We ran phonons at Γ and the response to a field (r²SCAN+rVV10) on Ga4 Ge1 Sb2 Te1 in I-42m (temperature: 600, carriers: electrons, doping: 19) and found that its AMSET input static dielectric constant ε0 is 16.4 and its effective polar optical phonon energy is 24 meV.
When Bi2 In4 S9 in P-3c1 is calculated with phonons at Γ and the response to a field (r²SCAN), the AMSET input static dielectric constant ε0 is 26.3 and the effective polar optical phonon energy is 33 meV.
When Al2 O6 Sr3 in C2/c (temperature: 900, bands: hse06, carriers: electrons, doping: 19) is calculated with phonons at Γ and the response to a field (r²SCAN), the AMSET input static dielectric constant ε0 is 12.1 and the effective polar optical phonon energy is 51 meV.
When chalcostibite CuSbS2 in Pnma (temperature: 600, carriers: electrons, doping: 19) is calculated with phonons at Γ and the response to a field (r²SCAN+rVV10), the AMSET input static dielectric constant ε0 is 23.0 and the effective polar optical phonon energy is 24 meV.
We ran phonons at Γ and the response to a field (r²SCAN) on Lu1 O1 P1 Zn1 in R-3m and found that its AMSET input static dielectric constant ε0 is 18.3 and its effective polar optical phonon energy is 45 meV.
We ran phonons at Γ and the response to a field (r²SCAN) on Al3 As4 Ga1 in P-43m and found that its AMSET input static dielectric constant ε0 is 11.0 and its effective polar optical phonon energy is 44 meV.
We ran phonons at Γ and the response to a field (r²SCAN) on B4 Mg1 in Pnma (temperature: 900, bands: hse06, carriers: electrons, doping: 19) and found that its AMSET input static dielectric constant ε0 is 22.0 and its effective polar optical phonon energy is 38 meV.
We ran phonons at Γ and the response to a field (r²SCAN+rVV10) on Cu2 Se3 Si1 in Cc (temperature: 600, bands: hse06, carriers: holes, doping: 19) and found that its AMSET input static dielectric constant ε0 is 12.1 and its effective polar optical phonon energy is 34 meV.